Simulation summary

Task: estimate the GGA-PBE result for HfTa3C4 (Pm-3m, cubic) (remark: without LO-TO splitting).
Answer: highest zone-center phonon 647 cm⁻¹

Task: estimate the GGA-PBE result for YbNi2SiGe (I4mm, tetragonal) (remark: without LO-TO splitting).
Answer: highest zone-center phonon 355 cm⁻¹

Task: estimate the PBE+D3(BJ) result for Sn5CdO6 (Pmm2, orthorhombic) (biaxial ε_∥ = +0.5%, (001) plane) (remark: doubtful).
Answer: density of states within about 0.4 eV of the Fermi level 0.126 states/eV per atom

Q: What does GGA-PBEsol give for B2 LuHg (remark: without LO-TO splitting)?
A: The highest zone-center phonon is 87 cm⁻¹.

Task: estimate the HSE06@PBE result for Mg2CdCaTe4 (Cm).
Answer: calculated band gap 2.49 eV

Task: estimate the GGA-PBEsol result for TaWCr2P4 (Amm2) (+4.5% shear strain between [100] and [010]).
Answer: density of states within about 0.2 eV of the Fermi level 0.448 states/eV per atom, energy relative to the unstrained cell 16.60 meV/atom and shear stress 8.720 GPa

Q: What does GGA-PBE give for an ultrathin sheet of Al4N3Cl3?
A: The electron effective mass is 0.49 electron masses.

Task: estimate the DFT-LDA result for paramelaconite (Cu4O3) (under biaxial strain of +3.6% in the (001) plane, other dimensions fixed).
Answer: magnetic moment 0.08 μB per atom